Simulation summary

| Formula | System | Functional | Remark | C_Q(¹⁷O) [MHz] |
|---|---|---|---|---|
| amorphous InGaZnO4 | O atom (bonded to 3 Ga at 1.87 to 2.05 Å), defect-free, quenched sample 3 | LAK on r²SCAN geometries | such values missed their lab check; a learned potential made the glass | 4.46 |